Simulation summary

HSE06 hybrid DFT run on wurtzite gallium nitride, In(Ga)–Fe(Ga) complex, charge +1, spin 2, about Cs symmetry, nucleus: Ga with 4 N at 1.93 to 1.96 Å, 3.24 Å from the atom with the most spin, mean of 2 alike finished: ⁶⁹Ga quadrupole coupling constant = 11.4 MHz, EFG asymmetry parameter η = 0.75, spin-up minus spin-down electron count in the atom's Voronoi cell = 0.014 electrons, net s-electron spin within the atom's projector augmented-wave sphere = 0.003 electrons, integrated p spin density inside the atomic PAW sphere = 0.011 electrons, d-orbital spin population in the atom's PAW sphere = 0.001 electrons